ZnSe (P63/mmc) by PBEsol+SOC => density of states within about 0.2 eV of the Fermi level 0.158 states/eV per atom
Mg4Sc5Ni (P4/mmm) by vdW-DF-C09 => density of states within about 0.2 eV of the Fermi level 0.999 states/eV per atom
MnTaSe3 (P21/m) by HSE06 => density of states within about 0.2 eV of the Fermi level 0.469 states/eV per atom, largest spin moment on one atom 4.133 μB
BaCuGa2 (Cmcm) by HSE12s => density of states within about 0.2 eV of the Fermi level 0.357 states/eV per atom
Sc2Rh6B (Fm-3m) by WC => density of states within about 0.2 eV of the Fermi level 0.634 states/eV per atom
In3Sb2As (I4/mmm), +1.6% [110] uniaxial strain, lateral dimensions fixed by PBEsol => density of states within about 0.2 eV of the Fermi level 0.560 states/eV per atom, energy relative to the unstrained cell 1.781 meV/atom, uniaxial stress, positive in tension 1.842 GPa
CsBe4Sb3 (P4/mmm) by LDA => density of states within about 0.2 eV of the Fermi level 0.045 states/eV per atom
TaGeW2Si2 (Amm2) by PBEsol => density of states within about 0.2 eV of the Fermi level 0.577 states/eV per atom
Y2Ni2Zn (Immm), sheared by +1.5% between the [100] and [010] axes by SCAN+rVV10 => density of states within about 0.2 eV of the Fermi level 0.622 states/eV per atom
Au4Cu3Hg (I4/mmm) by r2SCAN (remark: doubtful) => density of states within about 0.2 eV of the Fermi level 0.322 states/eV per atom
RuPt2AgIr4 (R-3m), fixed RuPt2AgCu4 cell by PBEsol => density of states within about 0.2 eV of the Fermi level 1.224 states/eV per atom, spin polarisation near the Fermi level 6.68 %, largest spin moment on one atom 1.045 μB
B20 PtAl (P213) by PBEsol+SOC => density of states within about 0.2 eV of the Fermi level 0.202 states/eV per atom
Y2Ir4InGe3 (P-4m2) by mBEEF => density of states within about 0.2 eV of the Fermi level 0.538 states/eV per atom
Ge3Se2S (Amm2), +1.6% biaxial strain in the (001) plane by r2SCAN-L => density of states within about 0.2 eV of the Fermi level 0.062 states/eV per atom
Pt3Cu4 (R3m), at a pressure of 3 GPa by LDA => density of states within about 0.2 eV of the Fermi level 0.497 states/eV per atom
Ti2AlN MAX phase by r2SCAN => density of states within about 0.2 eV of the Fermi level 0.452 states/eV per atom
Ti5Si (R32), at a pressure of 5 GPa by MVS => density of states within about 0.2 eV of the Fermi level 0.670 states/eV per atom
Mo, -1.5% isotropic strain within the (111) plane by r2SCAN => density of states within about 0.2 eV of the Fermi level 0.565 states/eV per atom, mean Fermi velocity 8.482 10⁵ m/s, energy relative to the unstrained cell 10.22 meV/atom, mean in-plane stress, positive in tension -6.472 GPa
TiRh2Al5 (Cm), fixed TiNi2Al5 cell by HSE12s => density of states within about 0.2 eV of the Fermi level 0.393 states/eV per atom
Ta2Pt2SiGe (Pm) by HSE06 => density of states within about 0.2 eV of the Fermi level 0.263 states/eV per atom
V5MnSi2 (P-4m2), +0.75% uniaxial deformation along [001] by AM05 => density of states within about 0.2 eV of the Fermi level 0.715 states/eV per atom
LaCo (P63/mmc), -1% isotropic strain within the (0001) plane by HLE17 => density of states within about 0.2 eV of the Fermi level 0.878 states/eV per atom, mean Fermi velocity 2.263 10⁵ m/s, spin polarisation near the Fermi level -45.48 %, largest spin moment on one atom 1.171 μB
ZrPd2Cu (I4/mmm) by MS2 => density of states within about 0.2 eV of the Fermi level 0.392 states/eV per atom, mean Fermi velocity 5.168 10⁵ m/s
CuAl2-type FeGe2, +1.5% uniaxial deformation along [001] by r2SCAN => density of states within about 0.2 eV of the Fermi level 0.404 states/eV per atom, spin polarisation near the Fermi level -9.38 %, largest spin moment on one atom 2.002 μB, energy relative to the unstrained cell 2.432 meV/atom, uniaxial stress, positive in tension 3.514 GPa; vs measured: unstrained FeGe2 (I4/mcm): ordered moment 1 μB (for Fe, 4.2 K, approximate)
USbSe (P4/nmm) by r2SCAN => density of states within about 0.2 eV of the Fermi level 0.659 states/eV per atom, spin polarisation near the Fermi level 75.04 %, largest spin moment on one atom 2.612 μB; vs measured: ordered moment 1.5 μB (ZrSiS type, for U)
Mo4AlGeC2 (P-6m2), +1.2% isotropic strain within the (10-10) plane by r2SCAN => density of states within about 0.2 eV of the Fermi level 0.551 states/eV per atom, energy relative to the unstrained cell 4.583 meV/atom, mean in-plane stress, positive in tension 4.494 GPa
K2TiN2 (P-3m1), (0001) biaxial strain, ε_∥ = +2.4%, ε_⊥ = 0 by r2SCAN+rVV10 => density of states within about 0.2 eV of the Fermi level 0.479 states/eV per atom, energy relative to the unstrained cell 11.57 meV/atom, mean in-plane stress, positive in tension 4.136 GPa
Pb2In2S3Po2 (P-3m1), +2.4% biaxial strain in the (0001) plane by LDA => density of states within about 0.2 eV of the Fermi level 0.062 states/eV per atom
Ni2CuIn5 (Imm2), at a pressure of 8 GPa by N12 => density of states within about 0.2 eV of the Fermi level 0.395 states/eV per atom
Co3Zn2Sn (P-3m1) by rMS-RPBEl => density of states within about 0.2 eV of the Fermi level 0.394 states/eV per atom
rock-salt CdTe (Fm-3m), (111) biaxial strain, ε_∥ = +1.5%, ε_⊥ = 0 by optB88-vdW => density of states within about 0.2 eV of the Fermi level 0.523 states/eV per atom, mean Fermi velocity 5.365 10⁵ m/s
Ba2IrPdO6 (Fm-3m) by r2SCAN (remark: doubtful: the cells may be in different spin or electronic states, so their differences needn't come from the stated change) => density of states within about 0.2 eV of the Fermi level 1.304 states/eV per atom